Simulation summary

GGA-PBE run on HgMn (space group P4/mmm, no. 123), constrained to the PdHg lattice finished: incompressibility = 83 GPa
MACE-MPA-0 (machine-learned potential) run on Zn2Ca3O5 (space group R-3m, no. 166) finished: incompressibility = 128 GPa